{"formula": "amorphous InGaZnO4 of low density (4.75 g/cm³)", "case": "In atom (bonded to 6 O; 3.77 Å from the defect) at interstitial H (charge -1; as a hydroxyl; nearest metals In at 2.5 Å, Zn at 2.5 Å, In at 2.8 Å, Ga at 2.9 Å and In at 3.0 Å)", "xc": "HSE06 on r2SCAN geometries", "remark": "such values missed their lab check, which had only other elements; a learned potential made the glass; metals trap two of the electrons, and in HSE06 such forms are almost never as stable as charge +1; the sign means little, as η is near 1", "¹¹⁵In quadrupolar coupling constant C_Q [MHz]": 235}